With r²SCAN, we obtain for GaNi2Pd (P4/mmm) (+1.6% equibiaxial strain in (110), other strain components zero) a min. optical phonon freq. at Γ (imag. as negative) of 112.8 cm-1.
With MACE-MPA-0 (machine-learned potential), we obtain for ScNbCr4 (F-43m) a min. optical phonon freq. at Γ (imag. as negative) of 141.3 cm-1.
Calculations on Rb2CsTeH (P4/mmm) with PET-OMat-S (machine-learned potential) yield a min. optical phonon freq. at Γ (imag. as negative) of 25.31 cm-1.
Calculations on GaAlLi2Se4 (I-4) with PET-OMAD-S (machine-learned potential) yield a min. optical phonon freq. at Γ (imag. as negative) of 68.72 cm-1.
With CHGNet 0.3.0 (machine-learned potential), we obtain for RhNa2 (Fm-3m) (pressurized to 4 GPa) a min. optical phonon freq. at Γ (imag. as negative) of 167.8 cm-1.
Calculations on cobaltous oxide (P4_2/mmc) (at the lattice parameters of CrO) with HSE (remark: doubtful) yield a min. optical phonon freq. at Γ (imag. as negative) of 162.0 cm-1.
With HSE, we obtain for Rh2Ni2Mg3In (Fmmm) (+3% biaxial strain in the (100) plane) a min. optical phonon freq. at Γ (imag. as negative) of 76.61 cm-1.
Calculations on MgHf2N (Cmcm) with r²SCAN yield a min. optical phonon freq. at Γ (imag. as negative) of 59.98 cm-1.
With GGA-PBEsol, we obtain for TaLaCa2O6 (R-3) (pressurized to 20 GPa) a min. optical phonon freq. at Γ (imag. as negative) of -52.32 cm-1, a mean high-frequency relative permittivity of 4.597, a directionally averaged long-wavelength refractive index of 2.144 and a birefringence (n_e − n_o) of -0.053.
Calculations on NiCo7Ti4 (P2/m) (pressurized to 10 GPa) with EAM (force field) yield a min. optical phonon freq. at Γ (imag. as negative) of 69.42 cm-1.
Calculations on Ir3Cu (Cmmm) (uniaxial [100] strain of -1.2%) with PET-OMat-S (machine-learned potential) yield a min. optical phonon freq. at Γ (imag. as negative) of 65.91 cm-1.
Calculations on Al3GaPSb3 (R3m) with GGA-PBEsol yield a min. optical phonon freq. at Γ (imag. as negative) of 41.40 cm-1.